DFT results

With hybrid DFT (HSE06), we obtain for Al2GaN2Sb in I-4m2, tetragonal (fixed GaAl2N2As cell) a theoretical bandgap of 0.0 eV.